Calculated properties

[r²SCAN+U] cobaltkieserite (CoSO4·H2O): theoretical density = 3.24 g/cm^3, E_hull (compound itself excluded from the hull) = -24 meV atom⁻¹ [measured: density = 3.08 g/cm³ (monoclinic, 298 K)]
[r²SCAN] orthorhombic indium tungstate (100): ionization potential = 8.26 eV
[r²SCAN+U+rVV10] rock-salt MnO (Fm-3m): net magnetic moment μ = 0.00 Bohr magnetons per atom
[r²SCAN] Sr3Ag4Al4 (Immm, no. 71): E_form = -0.25 eV per atom
[r²SCAN] U3Ni3Sn4 (I-43d, no. 220): E_form = -0.36 eV per atom
[r²SCAN] TmCo6Si4 (20-21) (P-6m2, no. 187): surface energy γ = 2.17 J m-2
[HSE] Cs(NO3)2 (C2/c, no. 15): computed energy gap = 0.21 eV
[the study of a defect (r²SCAN, against HSE06's band edges)] Be2SnGeP4 (I-4), Co on Sn's site: defect formation enthalpy at mid-gap E_F under the growth conditions most favourable to the defect = 1.80 eV, defect formation energy E_f (most stable site, E_F at mid-gap, growth conditions favoring the defect) = 1.80 eV
[r²SCAN] TiFe15P64 (C2): shear modulus = 122 GPa, Young's modulus = 284 GPa
[r²SCAN+rVV10] TaReO6 (P2_1/m, no. 11): bulk modulus K = 52 GPa
[r²SCAN] Ta2Nb5Ir (I4/mmm, no. 139): volume = 17.4 Å³/atom
[r²SCAN] Fe5Pt6Ga (Immm), (121) surface: surface energy γ = 1.94 J m-2
[r²SCAN+rVV10] CaMgSb2 (Pnma, no. 62): theoretical density = 4.64 g/cm^3, E_hull (compound itself excluded from the hull) = 43 meV atom⁻¹, cohesive energy per atom = 3.19 eV per atom, DOS at E_F = 0.03 per eV per atom
[r²SCAN+U] MgMnO3 (R-3, no. 148) (remark: without LO-TO splitting): highest Γ-point phonon frequency = 689 cm⁻¹
[r²SCAN] W13Mo3 (Amm2, no. 38): shear modulus = 155 GPa, Young's modulus = 398 GPa
[r²SCAN+rVV10] Zr2AlN (P6_3/mmc, no. 194): theoretical density = 5.69 g/cm^3, E_hull (compound itself excluded from the hull) = 60 meV atom⁻¹, cohesive energy per atom = 6.36 eV per atom, DOS at E_F = 0.37 per eV per atom
[r²SCAN+rVV10] Ba2MgBr6 (P21/c), (100) surface: surface energy γ = 0.32 J m-2
[r²SCAN] Hf4TiC5 (I4/m): theoretical density = 11.31 g/cm^3, E_hull (compound itself excluded from the hull) = 34 meV atom⁻¹, cohesive energy per atom = 7.85 eV per atom, DOS at E_F = 0.12 per eV per atom
[r²SCAN] Ag2CdGeS4 (Pmn21): E_form = -0.45 eV per atom
[G0W0 with the Bethe-Salpeter equation (from r²SCAN)] Sc2In4O9 (P-3c1, no. 165) (remark: estimated for the indirect exciton, with the direct one at 4.26 eV): computed optical gap E_opt from G_0W_0 plus the Bethe-Salpeter equation = 4.13 eV
[the study of doping limits (r²SCAN+rVV10, against HSE06's band edges)] Ge2Sb2Se5 (P-3m1, no. 164): n-type pinning energy below the CBM = 0.53 eV, p-type pinning level E_pin − E_VBM = 0.04 eV
[RPBE] BaAu3Ge (I4mm), (112) surface: DFT-RPBE adsorption energy E_ads of H = -0.02 eV, ΔE_ads(OH) at the RPBE level = -0.18 eV, ΔE(*H) − ΔE(*OH) (GGA-RPBE) = 0.16 eV
[PET-MAD] CuAu-I ordered InGaAs2 (112): machine learning force field (MLFF) energy of nondissociative H2O adsorption at MLFF-relaxed geometries = -0.72 eV
[HSE] Ba2Cu2ZrS5 (C2/m, no. 12): computed energy gap = 0.96 eV
[r²SCAN+rVV10] K2Zn3Se4 (Ibam, no. 72), neutral vacant Se site (VSe), Se-rich: ΔE_f = 2.90 eV
[r²SCAN] Bi2MoO4(TeO3)2 (100) (C2/c, no. 15): r2SCAN molecular adsorption energy of H2 = -0.06 eV
[r²SCAN+rVV10] Ca3PbS4 (Pmmm): net magnetic moment μ = 0.00 Bohr magnetons per atom
[r²SCAN] ScPd7Si2 (118) (I4/mmm, no. 139): surface energy γ = 1.63 J m-2
[r²SCAN] Y16Zn7SnS32 (P-43m), (310) surface: surface energy γ = 0.68 J m-2
[HSE] Ti4V7ReO28 (R3, no. 146): computed energy gap = 0.95 eV
[r²SCAN] fluorite-type rhodium dihydride (110): surface energy γ = 0.98 J m-2
[the study of doping limits (r²SCAN+rVV10, against HSE06's band edges)] PbSb2Te4 (R-3m, no. 166): n-type pinning energy below the CBM = 0.38 eV, p-type pinning level E_pin − E_VBM = -0.08 eV